Simulation summary

Formula & Case & Method & Remark & Shift of the onset of the O K-edge absorption (relative to the same atom without the defect) [eV] & Shift of the centroid of the O K-edge absorption (relative to the same atom without the defect) [eV] \\
\hline
gallium zinc oxide (amorphous, 1 Ga per 1 Zn) & O atom (of a hydroxyl; neighbours Ga at 1.93 Å (which has 5 O), Zn at 2.02 Å (5 O), Zn at 2.14 Å (4 O); H at 0.983 Å; 0.98 Å from the defect) at interstitial H (charge +1; as a hydroxyl; nearest metals Zn at 2.3 Å, Ga at 2.6 Å, Ga at 2.6 Å, Zn at 2.6 Å and Zn at 2.7 Å) & r2SCAN with a full core hole & such values missed their lab check; a learned potential made the glass & 1.73 & 1.00 \\